Compound; System; Method; Remark; Quadrupole coupling C_Q of ⁶⁷Zn [MHz]; Field-gradient asymmetry η
amorphous oxide of Ga and Zn in the atomic ratio 1:5; "Zn atom (with a share of the trapped electrons; neighbours O at 2.00, 2.00 and 2.09 Å; nearest metal Zn at 2.43 Å; 2.25 Å from the defect) at interstitial H (charge -1; as a hydroxyl; nearest metals Zn at 2.2 Å, Zn at 2.4 Å, Zn at 2.4 Å, Zn at 2.4 Å and Zn at 2.8 Å)"; LAK on r²SCAN geometries; "such values missed their lab check; a learned potential made the glass; it may ionize in a larger cell; metals trap two of the electrons, and in HSE06 such forms are almost never as stable as charge +1; includes a lasting rearrangement of the glass"; 16.6; 0.45